r²SCAN+rVV10 on rev-vdW-DF2 geometries predicts that an ordered monolayer of the amine C6H7N (R-NH2 → RNH2*, R = phenyl) on clean Cu(100) single-crystal surface (5.26 molecules per square nanometre, with 2 in the computational cell) (remark: not checked against measurements) has a surface work function prior to functionalisation of 4.67 eV.
G0W0@ωB97X-D3(BJ)//ωB97X-D3(BJ) gives gaseous AlBr3 (name: aluminium tribromide) (remark: not checked against measurements) a binding energy of occupied level 2 counted down from the HOMO, degenerate levels counted once of 11.5 eV, a binding energy of occupied level 3 counted down from the HOMO, degenerate levels counted once of 12.2 eV, a binding energy of occupied level 4 counted down from the HOMO, degenerate levels counted once of 13.1 eV, a binding energy of occupied level 5 counted down from the HOMO, degenerate levels counted once of 15.2 eV, a binding energy of occupied level 6 counted down from the HOMO, degenerate levels counted once of 24.4 eV and a binding energy of occupied level 7 counted down from the HOMO, degenerate levels counted once of 24.8 eV.